Calculated properties

compound; space group; functional; remark; result
ordered Sn0.2Ge0.8Te0.8Se0.2; R3m; r2SCAN + spin-orbit coupling; The undoped crystal's own electrons and holes change the coefficient by 10 μV/K or more up to 10¹⁸ per cm³ at 600 K and up to 10¹⁹ at 900 K, and the second set's often at heavier doping and lower temperature too. Those values hang on the gap, and on giving electrons and holes the same relaxation time. r2SCAN usually makes a gap too narrow. HSE06 gives these bands a gap of 0.61 eV; "carrier concentration n = p in the undoped material at 300 K 1.5e+15 cm^-3; carrier concentration n = p in the undoped material at 600 K 5e+17 cm^-3; carrier concentration n = p in the undoped material at 900 K 5.4e+18 cm^-3"
CaCuAs; P6_3/mmc; HSE06 + spin-orbit coupling; -; "carrier concentration n = p in the undoped material at 300 K 1.6e+15 cm^-3; carrier concentration n = p in the undoped material at 600 K 5.1e+17 cm^-3; carrier concentration n = p in the undoped material at 900 K 5e+18 cm^-3"
AuPS4; P-1; HSE06 + spin-orbit coupling; -; carrier concentration n = p in the undoped material at 900 K 1.3e+15 cm^-3
Cs2Te2; Pbam; HSE06 + spin-orbit coupling; -; carrier concentration n = p in the undoped material at 900 K 5.8e+15 cm^-3
Cu3VTe3Se; R3m; r2SCAN + spin-orbit coupling; The undoped crystal's own electrons and holes change the coefficient by 10 μV/K or more up to 10¹⁸ per cm³ at 600 K and up to 10¹⁹ at 900 K, and the second set's often at heavier doping and lower temperature too. Those values hang on the gap, and on giving electrons and holes the same relaxation time. r2SCAN usually makes a gap too narrow. HSE06 gives these bands a gap of 1.03 eV; "carrier concentration n = p in the undoped material at 600 K 4.7e+17 cm^-3; carrier concentration n = p in the undoped material at 900 K 7.3e+18 cm^-3"
cubic antiperovskite Sr3PN; -; HSE06 + spin-orbit coupling; -; "carrier concentration n = p in the undoped material at 600 K 1.7e+14 cm^-3; carrier concentration n = p in the undoped material at 900 K 2.3e+16 cm^-3"
Sc3TlC; Pm-3m; r2SCAN + spin-orbit coupling; The undoped crystal's own electrons and holes change the coefficient by 10 μV/K or more up to 10²⁰ per cm³ at 300 K, up to 10²⁰ at 600 K and up to 10²¹ at 900 K, and the second set's often at heavier doping and lower temperature too. Those values, of which some even have their sign reversed, hang on the overlap, and on giving electrons and holes the same relaxation time. r2SCAN can close a real gap. HSE06 gives these bands no gap; "carrier concentration n = p in the undoped material at 300 K 5.3e+19 cm^-3; carrier concentration n = p in the undoped material at 600 K 1.4e+20 cm^-3; carrier concentration n = p in the undoped material at 900 K 2.8e+20 cm^-3"
BaPdTe; I4_1md; r2SCAN + spin-orbit coupling; The undoped crystal's own electrons and holes change the coefficient by 10 μV/K or more up to 10¹⁸ per cm³ at 600 K and up to 10¹⁹ at 900 K, and the second set's often at heavier doping and lower temperature too. Those values hang on the gap, and on giving electrons and holes the same relaxation time. r2SCAN usually makes a gap too narrow. HSE06 gives these bands a gap of 1.08 eV; "carrier concentration n = p in the undoped material at 600 K 3.3e+17 cm^-3; carrier concentration n = p in the undoped material at 900 K 6.1e+18 cm^-3"
ordered MgGeAs1.5P0.5; C2; HSE06 + spin-orbit coupling; -; carrier concentration n = p in the undoped material at 900 K 7.8e+14 cm^-3
ST12 Ge; -; HSE06 + spin-orbit coupling; -; "carrier concentration n = p in the undoped material at 600 K 5.6e+15 cm^-3; carrier concentration n = p in the undoped material at 900 K 2.6e+17 cm^-3"
La2CuSbS5; Ima2; r2SCAN + spin-orbit coupling; -; carrier concentration n = p in the undoped material at 900 K 1.5e+16 cm^-3
ThTe3; P2_1/m; r2SCAN + spin-orbit coupling; The undoped crystal's own electrons and holes change the coefficient by 10 μV/K or more up to 10¹⁹ per cm³ at 600 K and up to 10²⁰ at 900 K, and the second set's often at heavier doping and lower temperature too. Those values, of which some even have their sign reversed, hang on the gap, and on giving electrons and holes the same relaxation time. r2SCAN usually makes a gap too narrow. HSE06 gives these bands a gap of 0.76 eV; "carrier concentration n = p in the undoped material at 300 K 1.9e+15 cm^-3; carrier concentration n = p in the undoped material at 600 K 9.9e+17 cm^-3; carrier concentration n = p in the undoped material at 900 K 1.1e+19 cm^-3"
AgGaSeS; Cc; r2SCAN + spin-orbit coupling; -; "carrier concentration n = p in the undoped material at 600 K 2.2e+14 cm^-3; carrier concentration n = p in the undoped material at 900 K 2.5e+16 cm^-3"
SrAg4Sb2; R-3m; HSE06 + spin-orbit coupling; -; "carrier concentration n = p in the undoped material at 300 K 3.7e+20 cm^-3; carrier concentration n = p in the undoped material at 600 K 4e+20 cm^-3; carrier concentration n = p in the undoped material at 900 K 4.3e+20 cm^-3"
4H-SnSe2; -; HSE06 + spin-orbit coupling; -; "carrier concentration n = p in the undoped material at 600 K 6.2e+15 cm^-3; carrier concentration n = p in the undoped material at 900 K 3.5e+17 cm^-3"
Cu2MoTe4; I-42m; HSE06 + spin-orbit coupling; -; "carrier concentration n = p in the undoped material at 600 K 9.7e+16 cm^-3; carrier concentration n = p in the undoped material at 900 K 2.3e+18 cm^-3"
Cs3Bi; Fm-3m; HSE06 + spin-orbit coupling; -; "carrier concentration n = p in the undoped material at 300 K 2.5e+14 cm^-3; carrier concentration n = p in the undoped material at 600 K 1.4e+17 cm^-3; carrier concentration n = p in the undoped material at 900 K 1.6e+18 cm^-3"
ordered Cd0.5Zn0.5Se; R3m; HSE06 + spin-orbit coupling; -; carrier concentration n = p in the undoped material at 900 K 9.3e+14 cm^-3
Bi2O2S; P-3m1; r2SCAN + spin-orbit coupling; -; carrier concentration n = p in the undoped material at 900 K 2.5e+16 cm^-3
CaAs; P-62m; HSE06 + spin-orbit coupling; -; "carrier concentration n = p in the undoped material at 300 K 4.9e+16 cm^-3; carrier concentration n = p in the undoped material at 600 K 2.2e+18 cm^-3; carrier concentration n = p in the undoped material at 900 K 1.1e+19 cm^-3"
MgCuP; Pnma; r2SCAN + spin-orbit coupling; The undoped crystal's own electrons and holes change the coefficient by 10 μV/K or more up to 10¹⁸ per cm³ at 300 K, up to 10¹⁹ at 600 K and up to 10²⁰ at 900 K, and the second set's often at heavier doping and lower temperature too. Those values, of which some even have their sign reversed, hang on the gap, and on giving electrons and holes the same relaxation time. r2SCAN usually makes a gap too narrow. HSE06 gives these bands a gap of 0.50 eV; "carrier concentration n = p in the undoped material at 300 K 2.9e+17 cm^-3; carrier concentration n = p in the undoped material at 600 K 5.8e+18 cm^-3; carrier concentration n = p in the undoped material at 900 K 2.1e+19 cm^-3"
ordered CdTe0.5Se0.5; P-4m2; r2SCAN + spin-orbit coupling; The undoped crystal's own electrons and holes change the coefficient by 10 μV/K or more up to 10¹⁸ per cm³ at 900 K, and the second set's often at heavier doping and lower temperature too. Those values hang on the gap, and on giving electrons and holes the same relaxation time. r2SCAN usually makes a gap too narrow. HSE06 gives these bands a gap of 1.11 eV; "carrier concentration n = p in the undoped material at 600 K 6.4e+15 cm^-3; carrier concentration n = p in the undoped material at 900 K 1.6e+17 cm^-3"
Rb2PdI2Br4; I4/mmm; r2SCAN + spin-orbit coupling; The undoped crystal's own electrons and holes change the coefficient by 10 μV/K or more up to 10¹⁸ per cm³ at 300 K, up to 10¹⁹ at 600 K and up to 10²⁰ at 900 K, and the second set's often at heavier doping and lower temperature too. Those values, of which some even have their sign reversed, hang on the gap, and on giving electrons and holes the same relaxation time. r2SCAN usually makes a gap too narrow. HSE06 gives these bands a gap of 0.85 eV; "carrier concentration n = p in the undoped material at 300 K 5e+16 cm^-3; carrier concentration n = p in the undoped material at 600 K 3e+18 cm^-3; carrier concentration n = p in the undoped material at 900 K 1.7e+19 cm^-3"
Ba2Ca2Sb2O; I4/mmm; r2SCAN + spin-orbit coupling; The undoped crystal's own electrons and holes change the coefficient by 10 μV/K or more up to 10¹⁸ per cm³ at 600 K and up to 10¹⁹ at 900 K, and the second set's often at heavier doping and lower temperature too. Those values hang on the gap, and on giving electrons and holes the same relaxation time. r2SCAN usually makes a gap too narrow. HSE06 gives these bands a gap of 0.72 eV; "carrier concentration n = p in the undoped material at 300 K 2e+14 cm^-3; carrier concentration n = p in the undoped material at 600 K 9.8e+16 cm^-3; carrier concentration n = p in the undoped material at 900 K 1.1e+18 cm^-3"
PtGeS; Pca2_1; HSE06 + spin-orbit coupling; -; carrier concentration n = p in the undoped material at 900 K 1.8e+16 cm^-3
CdSe; R3m; r2SCAN + spin-orbit coupling; The undoped crystal's own electrons and holes change the coefficient by 10 μV/K or more up to 10¹⁸ per cm³ at 900 K, and the second set's often at heavier doping and lower temperature too. Those values hang on the gap, and on giving electrons and holes the same relaxation time. r2SCAN usually makes a gap too narrow. HSE06 gives these bands a gap of 1.44 eV; "carrier concentration n = p in the undoped material at 600 K 8.9e+14 cm^-3; carrier concentration n = p in the undoped material at 900 K 4.6e+16 cm^-3"
PtP2S6; C2; r2SCAN + spin-orbit coupling; The undoped crystal's own electrons and holes change the coefficient by 10 μV/K or more up to 10¹⁸ per cm³ at 900 K, and the second set's often at heavier doping and lower temperature too. Those values hang on the gap, and on giving electrons and holes the same relaxation time. r2SCAN usually makes a gap too narrow. HSE06 gives these bands a gap of 1.85 eV; "carrier concentration n = p in the undoped material at 600 K 2.1e+15 cm^-3; carrier concentration n = p in the undoped material at 900 K 2.9e+17 cm^-3"
CoSc7Br12; R-3; HSE06 + spin-orbit coupling; The electrons are so heavy that they may hop rather than move in bands, which the calculation assumes; "carrier concentration n = p in the undoped material at 300 K 2.8e+15 cm^-3; carrier concentration n = p in the undoped material at 600 K 3.3e+18 cm^-3; carrier concentration n = p in the undoped material at 900 K 4.1e+19 cm^-3"
Ca6Si2NF; Fm-3m; HSE06 + spin-orbit coupling; -; "carrier concentration n = p in the undoped material at 300 K 1.9e+13 cm^-3; carrier concentration n = p in the undoped material at 600 K 4e+16 cm^-3; carrier concentration n = p in the undoped material at 900 K 7.2e+17 cm^-3"
ZnInAlTe3Se; P1; r2SCAN + spin-orbit coupling; -; carrier concentration n = p in the undoped material at 900 K 7.5e+15 cm^-3
Sr3Ga2P4; C2/c; HSE06 + spin-orbit coupling; -; carrier concentration n = p in the undoped material at 900 K 1.3e+15 cm^-3
CuAu-ordered In0.5Ga0.5P; -; HSE06 + spin-orbit coupling; -; carrier concentration n = p in the undoped material at 900 K 4.5e+14 cm^-3